Crystal & Case & Theory & Remark & Deformation energy of the surface [eV] & Deformation energy of the adsorbate [eV] & Interaction energy of the deformed adsorbate and surface [eV] & Nonlocal dispersion term of the adsorption energy [eV] \\
\hline
1,3-dimethylimidazol-2-ylidene adsorbed on amorphous SiO2 with 4.1 F per nm² & coverage 0.69 per nm², intact & r2SCAN+rVV10 & one small patch, and a learned potential made the glass; the surface is metastable, as it has a lower form & 2.18 & 0.12 & -3.87 & -0.50 \\